Computed values

[DFT-LDA] monoclinic Tl₂HfCl₂Br₄ (C2/m): calculated energy band gap = 2.96 eV
[DFT (r2SCAN)] LaPtIn3 (I4mm), -1% biaxial strain in the (001) plane (remark: without LO-TO splitting): maximum zone-center phonon frequency (no LO-TO splitting) = 187 cm-1